First-principles data

We ran GGA-PBEsol on Fe6SiGe2 (space group No. 189) and found that its lowest optical-branch frequency at the BZ center (negative for an imaginary mode) is 94.67 cm⁻¹.

When the neutral Pt vacancy (V(Pt)) (13-fold site) in SrPt4B (space group No. 191) (36-atom cell, chemical potentials of the pure elements) is calculated with BLYP (remark: doubtful: it includes the strain energy of another functional's geometry), the formation energy E_f is 0.96 eV.

When an Al-on-Sn substitution (Al(Sn)) (site 3 of 3) in Sn5BiSe6 (space group No. 12) (on 1 of 20 sublattice sites) is calculated with optB88-vdW (remark: doubtful: the cells may differ in a second way, such as a distortion that only some of them made, so their differences needn't come from the stated change), the density of states within about 0.4 eV of the Fermi energy is 0.241 states/eV per atom.

When the neutral Nb vacancy (V(Nb)) in AlNbO4 (space group No. 216) (cell size N_atoms = 24) is calculated with r2SCAN meta-GGA, the avg. 1NN radial relaxation around the defect (+ outward, − inward) is -0.063 Å and the largest atomic shift in the host crystal is 0.063 Å.

We ran HSE06 hybrid DFT on the (100) surface of KLi2F3 (space group No. 139) (d_slab = 3.8 Å) and found that its valence band maximum below the vacuum level is 8.59 eV.

When Hf substituting for Ca in Ca3InO (space group Pm-3m) (1 in 21) is calculated with r2SCAN meta-GGA, the a-axis length is 4.840 Å, the avg. dopant–NN distance (2 neighbors) is 2.109 Å and the volumetric strain based on volume per atom is -1.242 %.

We ran GGA-PBEsol on a film, in (010) orientation, of Hf2S3 (ca. 11 Å thick, outermost sulfur exchanged for tellurium) and found that its density of states within about 0.2 eV of the Fermi energy is 0.382 states/eV per atom.

We ran HSE06 hybrid DFT on Co5Ga (space group C2/m) and found that its average volume per atom is 12.1 Å^3/atom.

We ran r2SCAN meta-GGA on a Sb-on-Sn substitution (Sb(Sn)) in TiNbZnSn (space group No. 47) (on 1 of 8 sublattice sites) and found that its substitution energy E_sub is 0.07 eV.

We ran HSE06 hybrid DFT on a Zn-on-Pt substitution (Zn(Pt)) in Pt2Si (space group No. 139) (with 12.5% zinc) and found that its density of states within about 0.4 eV of the Fermi energy is 0.262 states/eV per atom.

We ran r2SCAN meta-GGA on the neutral Au vacancy (V(Au)) in Sc3AuO (space group No. 140) (30-atom cell, chemical potentials of the pure elements) and found that its formation energy E_f is 4.35 eV.

When the (110) surface of Ir4Ni5 (space group I4/mmm) (16.5 Å film) is calculated with r2SCAN+rVV10, the surface energy per unit area is 3.14 J/m^2.

When Fe8Pt (space group No. 139) is calculated with EAM (force field), the second-order elastic constant C44 is 127.0 GPa, the largest normal-mode wavenumber at the simulation cell's Brillouin-zone center is 314.5 cm⁻¹, the Poisson's ratio (Hill) is 0.308, the longitudinal acoustic velocity (polycrystalline average) is 5.507 km/s, the polycrystalline transverse sound velocity is 2.902 km/s and the Debye characteristic temperature from elastic data is 426.7 K.

We ran GGA-PBEsol on W2MoCrN4 (space group No. 189) and found that its density of states within about 0.4 eV of the Fermi energy is 0.518 states/eV per atom and its spin polarization near EF is 2.53 %.

We ran r2SCAN meta-GGA on Ti3Co3Ni2Al2 (space group No. 12) and found that its mean bond length at the Ni site for 13-fold coordination is 2.687 Å.

When the (11-20) surface of Co3PtNi2 (space group P3m1) (3.8 Å film) is calculated with HSE06 hybrid DFT (remark: doubtful: the run may have ended in a false, metastable or unconverged electronic or spin state), the density of states within about 0.2 eV of the Fermi energy is 0.205 states/eV per atom and the spin polarization near EF is 28.83 %.

When Ti3Ag3S8 (space group No. 166) is calculated with DFT-LDA, the average volume per atom is 18.8 Å^3/atom.

We ran GGA-PBEsol on the neutral Si vacancy (V(Si)) in TaMn2Si (space group No. 225) (cell size N_atoms = 32) and found that its density of states within about 0.4 eV of the Fermi energy is 0.828 states/eV per atom, its spin polarization near EF is -57.51 %, its total spin moment ms of the cell is 11.75 Bohr magnetons and its largest local magnetic moment (spin contribution) is 1.028 Bohr magnetons.

We ran HSE06 hybrid DFT on the (100) surface of ordered In0.2Al0.8N (space group No. 82) (d_slab = 10.6 Å) and found that its CBM depth below vacuum is 4.65 eV.

We ran HSE06 hybrid DFT on P substituting for Se (next to 3 Cd and 1 Mg) in MgCd5S2Se4 (space group R3) (1 in 8) and found that its calculated largest Eg near the Fermi energy is 0.719 eV, its calculated highest occupied to lowest unoccupied eigenvalue gap is 0.694 eV, its total spin moment ms of the cell is 1 Bohr magnetons and its largest local magnetic moment (spin contribution) is 0.445 Bohr magnetons.

We ran PET-OMat-S (machine-learned potential) on In2Ga6As3PSb4 (space group No. 42) and found that its VRH shear modulus G is 29.03 GPa, its isotropic Young's modulus in the Voigt–Reuss–Hill (VRH) scheme is 72.70 GPa, its largest normal-mode wavenumber at the simulation cell's Brillouin-zone center is 294.8 cm⁻¹, its enthalpy of mixing ΔH_mix from the P-4m2 end members InGa3P2Sb2 and InGa3As2Sb2 is 0.447 meV per atom, its Poisson's ratio (Hill) is 0.252 and its theoretical Vickers hardness (Hv, empirical model) is 4.383 GPa.

When NpAu2Ge2 (space group No. 69) is calculated with r2SCAN-L (remark: not the ground state), the calculated energy band gap is 0.00 eV.

We ran HSE06 hybrid DFT on a film, in (100) orientation, of BaSr8Ca4 (about 7 Å thick, orientation given in the ordered crystal's axes, with sodium in place of the outermost calcium) (remark: doubtful) and found that its density of states within about 0.2 eV of the Fermi energy is 0.864 states/eV per atom.

We ran r2SCAN meta-GGA on a neutral Al vacancy (site 1 of 2) in In5GaAl2As8 (space group Pm) (32-atom cell) (remark: doubtful: the moment doesn't fit the electron count, so bands are partly filled on this k-mesh) and found that its total spin moment ms of the cell is 0.857 Bohr magnetons and its largest local magnetic moment (spin contribution) is 0.220 Bohr magnetons.

When Ge substituting for In (next to 2 As and 2 P) in In3PAsSb (space group P-4m2) (1 in 12) is calculated with GGA-PBEsol (remark: doubtful), the substitution energy E_sub is 0.87 eV.

When a neutral As-on-Al antisite defect (As(Al)) (site 2 of 2) in Ga6Al2P3As5 (space group No. 6) (32-atom cell, chemical potentials of the pure elements) is calculated with WC (remark: doubtful: it includes the strain energy of another functional's geometry), the formation energy E_f is 2.44 eV.

We ran GGA-PBEsol on a Si-on-Ge substitution (Si(Ge)) (next to 6 Os and 3 Sc) in ScOsGe (space group No. 189) (on 1 of 9 sublattice sites) and found that its substitution energy E_sub is -1.28 eV.

We ran r2SCAN+D3(BJ)-ATM on LaYPt2 (space group Amm2) and found that its average volume per atom is 23.4 Å^3/atom.

We ran r2SCAN meta-GGA on an Y-on-Sc substitution (Y(Sc)) in ScHfPd6 (space group No. 194) (on 1 of 4 sublattice sites) and found that its substitution energy E_sub is 0.08 eV.

We ran BEEF-vdW on the neutral Pt vacancy (V(Pt)) (site 1 of 2) in K3Pt2O4 (space group No. 63) (36-atom cell, chemical potentials of the pure elements) (remark: doubtful: it includes the strain energy of another functional's geometry) and found that its formation energy E_f is 1.79 eV.

We ran r2SCAN meta-GGA on the neutral Pt vacancy (V(Pt)) in Rh3Pt (space group No. 221) (cell size N_atoms = 32) and found that its density of states within about 0.4 eV of the Fermi energy is 1.457 states/eV per atom.

When the (110) surface of KInSe (space group No. 63) (d_slab = 11.8 Å) is calculated with TASK, the CBM depth below vacuum is 3.35 eV.